Simulation summary

Formula, Space group, System, Functional, Frequency below which heat is carried (50%) [cm-1], Frequency below which heat is carried (90%) [cm-1]
RbCaAs, "P4/nmm, #129", T = 300 K, r²SCAN+rVV10, 60, 199
BaRu₂O₆, "P-31m, #162", T = 300 K, DFT (r2SCAN), 69, 275